Formula & Symmetry & System & Method & Remark & Result \\
\hline
monoclinic Cr₂TaHfC₄ & P2/m, monoclinic & - & HSE06 & not the ground state & formation energy from the elements -0.29 eV atom⁻¹ \\
rhombohedral Sc₄CoPd₂Zn & R3̄m, rhombohedral & - & PBEsol & - & density of electronic states g(E) within roughly 0.2 eV on either side of the Fermi level 0.641 states/eV per atom; Voigt–Reuss–Hill shear modulus 43.09 GPa; Young's modulus (Voigt–Reuss–Hill average) 114.8 GPa; elastic stiffness coefficient c11 171.2 GPa; elastic stiffness coefficient c12 89.53 GPa; elastic stiffness coefficient c13 80.80 GPa \\
trigonal silicon diselenide (SiSe₂) & P3̄m1, trigonal & +1.5% isotropic strain within the (0001) plane & M06-SX & - & calculated smallest direct gap 2.044 eV; directionally averaged hole effective mass (harmonic mean) 0.358 m_0 \\
cubic Sr₆TaO₈ & Fm3̄m, cubic & -1% isotropic strain within the (001) plane & revTPSS & - & density of electronic states g(E) within roughly 0.4 eV on either side of the Fermi level 0.304 states/eV per atom \\
Cu3SbSe4 & I-42m & -1% uniaxial strain along [001] & r2SCAN & - & mean lateral strain ε_lat 0.402 % \\
CoIn2 & Fm-3m & - & PBEsol+DMFT & - & largest long-lived d-shell local moment in the paramagnetic state 0.316 Bohr magnetons; largest instantaneous d-shell moment m_inst 1.404 Bohr magnetons; m*/m_band 1.524 \\
trigonal Mg₃Cd₂HgSe₆ & P3m1, trigonal & external pressure of 4 GPa & HSE06 & - & a 4.196 Å; c-axis length 20.37 Å; calculated density 5.197 g/cm^3; average nearest-neighbor distance 2.547 Å; minimum first-shell distance around Cd 2.590 Å; longest Cd bond length in the first coordination shell 2.607 Å \\
Ir7Ni2 & P-31m & on the lattice of Co7Ni2 & HSE06 & - & calculated electronic band gap 0.00 eV \\